Cs3Na9B4O12 [Cm] by r2SCAN → E_f -2.1 eV/atom
MgB2C2 [Cmce] by r2SCAN → net magnetization 0.0 Bohr magnetons per atom